First-principles data

first transition state in the aqueous cleavage of the Ge-Ge bond of GeH(GeH3)(OH)-GeH3 (a cluster model of germanium) by water (helped by H3PO4), 3 further explicit waters, etchant at 1 mol/L, direct path with no adduct; at this point: Ge-O forms, Ge-Ge breaks and H transfer by ωB97M-V/SMD//B3LYP-D4 -> WBI of the Ge–Ge bond to the leaving group 0.13, q_IAO(central Ge) 0.97 e, leaving-germanium IAO charge -0.39 e, forming-bond Ge–O Wiberg index 0.70
silicon diffusion from below toward the Ru(10-11) surface, Si coverage 1.5 nm⁻², outward, lowest-energy site at 2.15–4.3 Å depth → lowest-energy surface site by rev-vdW-DF2 (remark: not checked against measurements; metastable, as a structure with a displaced host atom lies over 1 eV lower; only for the fall into a nearer minimum, so the whole way out may be far slower; the saddle leads to a state with a displaced host atom) -> rate prefactor ν at 300 °C 5.2e+12 s⁻¹